When wolfram (W) (Im-3m) ((123)[11-1] shear loading, all other σij = 0) is calculated with RPBE, the shear force per unit deformed area at 1.4% shear strain is 2.15 GPa, the shear force per unit deformed area at 3.5% shear strain is 5.28 GPa, the shear force per unit deformed area at 7% shear strain is 10.0 GPa, the shear force per unit deformed area at 10.5% shear strain is 13.9 GPa, the shear force per unit deformed area at 14% shear strain is 16.6 GPa and the shear force per unit deformed area at 17.5% shear strain is 18.2 GPa.
When rock-salt yttrium monoantimonide (Fm-3m) (r²SCAN geometry) is calculated with r2SCAN + Boltzmann transport with a constant mean free path (remark: this method missed its lab check; without dispersion, so weakly bound layers or chains may lie too far apart; the mean Hall coefficient's sign depends on the scattering that is assumed; the bands' parts of the mean Hall coefficient nearly cancel, so unequal scattering could change even its sign), the ordinary RH (295 K, B → 0) is -11.1 ×10⁻¹⁰ m³/C.
When gaseous Y(tBu)Cl2 (name: (tert-butyl)dichloroyttrium) is calculated with binary-encounter-Bethe (BEB) theory on Hartree-Fock orbitals with an ωB97M-V threshold (remark: not checked against measurements; Hartree-Fock's electronic state may differ from DFT's), the rate coefficient for ionization by electron impact (Maxwell–Boltzmann distribution, k_BT_e = 2 eV) is 6.5e-16 m³/s, the rate coefficient for ionization by electron impact (Maxwell–Boltzmann distribution, k_BT_e = 3 eV) is 4.7e-15 m³/s, the rate coefficient for ionization by electron impact (Maxwell–Boltzmann distribution, k_BT_e = 5 eV) is 2.9e-14 m³/s and the rate coefficient for ionization by electron impact (Maxwell–Boltzmann distribution, k_BT_e = 10 eV) is 1.5e-13 m³/s.
When a free-standing (110) slab, 0.94 nm thick, of columbium (Nb) (Im-3m) (conduction along [1-1-1] at 300 K, 4 atomic planes thick) is calculated with RPBE on rescaled r2SCAN geometries (remark: not checked against measurements), the ballistic conductance per unit width is 16.1 G₀/nm, the G_ballistic/A is 1.32 ×10¹⁵ S/m², the Sharvin conductance per unit area relative to the bulk value is 0.718 and the fraction of bulk conductivity at the same constant scattering time is 0.595.
When an In atom (bonded to 6 O at 2.07 to 2.35 Å) in amorphous In-Ga-Zn oxide (In:Ga:Zn = 4:1:1) (defect-free, quenched sample 4) is calculated with HSE06 on r2SCAN geometries (remark: such values missed their lab check, which had only other elements; a learned potential made the glass; the sign means little, as η is near 1), the ¹¹⁵In quadrupolar coupling constant C_Q is 251 MHz.
When tungsten silicide (WSi2) (I4/mmm) (C11b-type, sheared along [110] on the (001) plane, remaining stresses relaxed to zero) is calculated with r2SCAN, the strain normal to the shear plane at 1.4% shear strain is 0.0 %, the strain normal to the shear plane at 3.5% shear strain is 0.0 %, the strain normal to the shear plane at 7% shear strain is 0.1 %, the strain normal to the shear plane at 10.5% shear strain is 0.4 %, the strain normal to the shear plane at 14% shear strain is 0.7 % and the strain normal to the shear plane at 17.5% shear strain is 1.2 %.
When a nearest-neighbor Cl_C–Vac_Si pair in 4H-carborundum (4H polytype, charge +2, spin 3/2, on the hexagonal site of Si and the quasi-cubic site of C, about Cs symmetry, nucleus: Cl with 3 Si at 2.29 to 2.34 Å, part of the defect, 3.04 Å from the atom with the most spin) is calculated with PBEsol on HSE06 geometries (remark: a state with opposed spins is lower; the ground state is unsure), the CQ(³⁵Cl) is 11.5 MHz and the Voronoi spin population of the atom is 0.070 electrons.
When PH3 adsorbed on Mo/Si-terminated tetragonal MoSi2(110) is calculated with optB88-vdW//rev-vdW-DF2 (remark: the same calculation in rev-vdW-DF2 missed its lab check), the binding energy to the surface (negative if bound) is -1.52 eV.